At the DFT (PBEsol) level, the (100) surface of Ti3PdAl2 (space group Cmmm) (7.6 Å film) shows a work function of 4.13 eV.
According to r2SCAN meta-GGA, a Ni3Fe(100) slab (space group P4/nmm) (d_slab = 7.3 Å) has a work function of 4.19 eV.
At the HISS level, a (101)-cut slab of MoCr8 (slab thickness ca. 8 Å, Miller indices {310} referred to the underlying cubic lattice) shows a work function of 4.04 eV.
At the HISS level, a Nb4C2SiGe(11-20) slab (space group P-6m2) (d_slab = 8.0 Å) shows a work function of 4.00 eV.
At the HISS level, a (110)-cut slab of BaSrIn (roughly 14 angstroms thick) shows a work function of 2.76 eV.
According to r2SCAN meta-GGA, a La3ZnN(11-20) slab (space group R-3c) (d_slab = 14.1 Å) has a work function of 2.18 eV.
At the r2SCAN meta-GGA level, a MgAg3In3(10-11) slab (space group R-3) (d_slab = 12.7 Å) shows a work function of 4.10 eV.
According to MS-PBEl, a L10 VIr(101) slab (d_slab = 13.1 Å) has a work function of 4.42 eV.
At the HSE06 hybrid DFT level, a CoPt2Pd(110) slab (space group P4/mmm) (d_slab = 5.7 Å) (remark: doubtful: the run may have ended in a false, metastable or unconverged electronic or spin state) shows a work function of 4.95 eV.
According to r2SCAN meta-GGA, a Cs2NbCl4I2(100) slab (space group I4/mmm) (d_slab = 7.7 Å) has a work function of 4.38 eV.
According to HISS, a Ni3Sn2(10-11) slab (space group R-3m) (d_slab = 4.4 Å) has a work function of 4.57 eV.
According to DFT (PBEsol), the (110) surface of Ag4CuAl3 (space group P2/m) (9.8 Å film) has a work function of 4.57 eV.
At the r2SCAN+D3(BJ) level, a nanosheet of Zr2PS2 (space group R-3m) (2 monolayers) shows a work function of 5.54 eV.
At the MS1 level, a cubic Pt3Al(311) slab (d_slab = 7.0 Å) shows a work function of 5.14 eV.
According to DFT (PBEsol), the (11-20) surface of SrNiCu2 (space group R3m) (10.3 Å film) has a work function of 3.44 eV.
According to r2SCAN meta-GGA, an ordered Ta0.6Nb0.4W(110) slab (space group P2/m) (d_slab = 7.1 Å) has a work function of 3.99 eV.
At the DFT (PBEsol) level, the (110) surface of SrInP (space group P4/nmm) (9.1 Å film) (remark: doubtful) shows a work function of 3.92 eV.
According to r2SCAN meta-GGA, a LiRuO3(11-20) slab (space group R3c) (d_slab = 5.0 Å) has a work function of 5.56 eV.
According to DFT (PBEsol), the (010) surface of η-AuSn4 (space group Ccce) (17.6 Å film) has a work function of 4.10 eV.
According to rVV10, the (100) surface of SrIr2Ge2 (space group I4/mmm) (8.4 Å film) (remark: doubtful) has a work function of 4.11 eV.
According to DFT (PBEsol), the (100) surface of CaRhSi (space group P4/nmm) (6.1 Å film) has a work function of 3.53 eV.
At the TASK level, the (110) surface of CrIr (space group P4/mmm) (5.6 Å film) (remark: doubtful: the run may have ended in a false, metastable or unconverged electronic or spin state) shows a work function of 4.35 eV.
According to HSE06 hybrid DFT, a Ti4CoBi2(101) slab (space group I4/mcm) (d_slab = 10.9 Å) has a work function of 3.77 eV.
According to AM05, a PdAu2Sn2Sb2(110) slab (space group C2/m) (d_slab = 11.8 Å) has a work function of 4.27 eV.
At the r2SCAN meta-GGA level, a Ta3Ag2(110) slab (space group I4/mmm) (d_slab = 4.7 Å) shows a work function of 4.36 eV.
At the mBEEF level, a Rh7Pt2(0001) slab (space group P-31m) (d_slab = 19.8 Å) shows a work function of 5.18 eV.
According to rVV10, the (100) face of TaB2 (tantalum diboride) (space group I41/amd) (d_slab = 9.5 Å) has a work function of 5.20 eV. In the lab, TaB2 (P6/mmm) shows a work function of 4.09 eV (298 K).
According to r2SCAN meta-GGA, a Ba2IrPdIn4(010) slab (space group Amm2) (d_slab = 9.0 Å) has a work function of 3.27 eV.
According to r2SCAN+SOC, a ZrCuGa(100) slab (space group Pnma) (d_slab = 9.7 Å) has a work function of 4.68 eV.
According to HSE06 hybrid DFT, the (001) surface of PdNi2Sn4 (space group C2/m) (10.1 Å film) has a work function of 4.35 eV.
At the r2SCAN+SOC level, an Y2ScZr3N6(010) slab (space group C2/m) (d_slab = 4.9 Å) shows a work function of 2.63 eV.
At the SOGGA level, a Cu2InSn(001) slab (space group Pmmn) (d_slab = 7.1 Å) shows a work function of 3.87 eV.